Simulation summary

Within HSE06, PdMn$_2$Ba$_6$Te$_3$O$_{18}$ [P$\bar{3}$m1, No. 164] is found to have a density of 6.79 g/cm³.